Simulation summary

With RPBE, we obtain for a (001)-oriented surface of B1 HfC (11.6 Å thin film) a work function φ of 3.74 eV. Experimentally, HfC (Fm-3m) has a work function of 3.47 eV (298 K).